## Sr2WO5 (Pnma), holes
r2SCAN + SOC results
Seebeck coefficient at 300 K and a carrier concentration of 1e+18 cm⁻³: 710 uV/K
Seebeck coefficient at 300 K and a carrier concentration of 1e+19 cm⁻³: 512 uV/K
Seebeck coefficient at 300 K and a carrier concentration of 1e+20 cm⁻³: 316 uV/K
Seebeck coefficient at 300 K and a carrier concentration of 1e+21 cm⁻³: 144 uV/K